| crystal | space group | method | C44 [GPa] |
|---|---|---|---|
| Co<sub>2</sub>Cu<sub>3</sub>Al<sub>5</sub> | P4/mmm, tetragonal | SevenNet-l3i5 (machine-learned potential) | 47.75 |